the reaction Ir(acac)(CO)2* → Ir(acac)(CO)* + CO* on Ir(211) precovered with 7.7 NH per nm², 1.82 nm² cell, acac: acetylacetonate | rev-vdW-DF2 (remark: this method missed its lab check on clean surfaces' barriers; it may split as it lands; the barrier may be far too high, as the path may not begin at the reactant's lowest pose; the surface itself rearranges; the layer rearranges into a higher form than its reference, and a lower one may exist) | activation barrier from the adsorbed reactant 0.69 eV
hydroxylated (101) face of α-cristobalite SiO2 with 4.9 OH nm⁻² present as single silanols, band of the symmetric Ru-C stretch of CH bonded to two C and Ru (one mode per cell) at the reacting site before the step O-Ru(C5H5)* + H2O + H2O → O-Ru(OH)* + CpH + H2O (earlier: RuCp2 binds at O-H and loses Cp as CpH), 1.6 nm² cell | r2SCAN+rVV10 | mean length of the stretching bonds 2.116 Å | Cartesian force constant between the bond's two atoms (along the bond) 8.6 eV/Å²